Computed values

At the MACE-MPA-0 (machine-learned potential) level, cubic Mn$_{4}$Rh$_{4}$CuIr$_{3}$Si$_{4}$ (P$\bar{4}$3m) shows an isotropic shear modulus μ (Hill approximation) of 34.33 GPa, an E$_{Hill}$ of 97.68 GPa, an elastic stiffness c11 of 238.0 GPa, an elastic stiffness c12 of 196.7 GPa, an elastic stiffness c44 of 48.29 GPa and a Hill-averaged Poisson ratio of 0.423.

At the r2SCAN meta-GGA level, tetragonal TaCo$_{3}$ (I4/mmm) (on the lattice of TaIr3) shows a near-Fermi-level density of states (DOS, window half-width ≈ 0.2 eV) of 0.531 states/eV per atom, a DOS spin polarization near E$_{F}$ of -57.48 % and a largest on-site spin moment of 1.823 μB.

According to r2SCAN+SOC, tetragonal Cu$_{8}$Ga (I4/mmm) has a near-Fermi-level density of states (DOS, window half-width ≈ 0.2 eV) of 0.310 states/eV per atom.

At the GGA-PBEsol level, tetragonal Co$_{4}$AgTi$_{5}$ (P4/mmm) (remark: doubtful) shows a near-Fermi-level density of states (DOS, window half-width ≈ 0.2 eV) of 1.129 states/eV per atom and a DOS spin polarization near E$_{F}$ of 16.60 %.